Calculated properties

We ran harmonic transition-state theory on optB88-vdW//rev-vdW-DF2 on the surface reaction TiCl2(ads) → TiCl(ads) + Cl(ads) on C49-TiSi2(021) with Si termination (lattice parameters a < c < b) (remark: the same calculation in rev-vdW-DF2 missed its lab check on barriers) and found that its log10 of the forward rate constant in s⁻¹ (200 °C) is 9.9, its log10 of the forward rate constant in s⁻¹ (300 °C) is 10.4, its log10 of the forward rate constant in s⁻¹ (400 °C) is 10.7 and its log10 of the backward rate constant in s⁻¹ (300 °C, per site at unit coverages) is 7.8.
We ran r2SCAN+rVV10 on polar orthorhombic (Pca21) ZrO2 with Lu on 3.12% of the cation sites and Ta on 3.12% of the cation sites (stress-free, one quasi-random Zr30LuTaO64 cell) and found that its volume per cation site is 33.89 Å³ and its mean polar displacement of the anions from their fluorite sites is 0.287 Å.
When an O atom (neighbours Ga at 1.83 Å (which has 4 O), Zn at 1.94 Å (4 O), In at 2.08 Å (4 O)) in amorphous InGaZnO4 of low density (4.75 g/cm³) (defect-free, quenched sample 4, 1 eV broadening, energy scale calibrated to ZnO's measured peak) is calculated with r2SCAN with half a core hole (remark: such values missed their lab check; a learned potential made the glass), the onset of the O K-edge absorption (where the cross-section reaches 0.25 Mb) is 532.04 eV, the centroid of the O K-edge absorption (over 528 to 548 eV) is 539.09 eV, the peak energy of the O K-edge absorption (1st of 3 peaks) is 536.0 eV, the peak energy of the O K-edge absorption (2nd of 3 peaks) is 538.7 eV and the peak energy of the O K-edge absorption (3rd of 3 peaks) is 544.8 eV.
We ran r2SCAN+rVV10 on Pca2_1 Hf0.5Zr0.5O2:(Gd,Ga) with 3.12% Gd and 3.12% Ga on the cation sublattice and 1.56% charge-compensating V_O on the O sublattice (stress-free, one quasi-random Hf15Zr15GdGaO63 cell, uniform polarization reversal through the tetragonal structure) (remark: this method missed its lab check; real films switch at far lower fields) and found that its intrinsic coercive field from the path's steepest slope (forward) is 8.8 MV/cm and its intrinsic coercive field from the path's steepest slope (backward) is 5.8 MV/cm.
We ran HSE06 on r2SCAN geometries on an In atom (bonded to 5 O; 3.36 Å from the defect) at interstitial H (charge -1; as a hydroxyl; nearest metals Ga at 2.5 Å, Ga at 2.5 Å, Ga at 2.5 Å, In at 2.5 Å and Ga at 3.1 Å) in amorphous In-Ga oxide (In:Ga = 1:1) (remark: such values missed their lab check, which had only other elements; a learned potential made the glass; metals trap two of the electrons, and in HSE06 such forms are almost never as stable as charge +1; includes a lasting rearrangement of the glass) and found that its quadrupole coupling C_Q of ¹¹⁵In is 165 MHz.
We ran PBE0-D3(BJ) on the gas-phase reaction BCl2(NEtMe) → BCl2 + NEtMe (remark: not checked against measurements) and found that its bond dissociation enthalpy at 298 K is 503.6 kJ/mol and its reaction entropy at 298 K and 1 bar is 194 J/(mol K).
We ran r2SCAN+rVV10//rev-vdW-DF2 on CH2CHCC* dissociation to CHCHCC* and H* on the Mo/N termination of β-Mo2N(001) (remark: the same calculation in rev-vdW-DF2 missed its lab check; the program warned about an electronic state) and found that its activation barrier from the adsorbed reactant is 0.57 eV.
When Ir vacancy in Ir in Fm-3m is calculated with r2SCAN + transition-state theory with r2SCAN vibrations (remark: this method missed its lab check on diffusion in compounds, but not in pure metals), the log10 of the defect's own diffusion coefficient in cm²/s at 300 °C is -23.7.
We ran RPBE//rev-vdW-DF2 on atomic Si adsorbed on Mo(110) precovered with 10.7 F per nm² (1.12 nm² cell) (remark: the same calculation in rev-vdW-DF2 missed its lab check on clean surfaces; the layer rearranges into a higher form than its reference, and a lower one may exist; the layer has a lower arrangement that the search missed) and found that its formation energy (against SiH4(g) and H2(g)) is -0.46 eV and its change in adsorption energy from the clean surface (positive if weaker) is 0.42 eV.
When Ce substituting for Hf at the 180° domain wall on (100) in ferroelectric orthorhombic (Pca2_1) HfO2 (with the tetragonal pattern kept and the polar layers in register, charge 0, defect at (0, 0, 0) of the non-polar parent's cell, one defect per 51 Å² of wall, wall moving with oxygen staying in its cation tetrahedron) is calculated with HSE06 on r2SCAN+rVV10 geometries (remark: not checked against measurements; depends on the cell's width), the barrier for the same area of wall without the defect is 0.337 eV.
When gaseous SiMe3(CH2tBu) (name: trimethyl(neopentyl)silane) is calculated with ωB97M-V//ωB97X-D3(BJ) (remark: not checked against measurements), the vertical ionization energy is 9.71 eV and the adiabatic ionization energy is 8.70 eV.
When the gas-phase oxidative-addition pathway from Rh(CH2CHCH2)(CO) + H2O to RhH(CH2CHCH2)(OH)(CO) is calculated with PW6B95-D3(BJ)//ωB97X-D3(BJ) (remark: the same calculation in ωB97M-V missed its lab check on transition metals' reaction enthalpies), the reaction enthalpy at 298 K is 24.6 kJ/mol.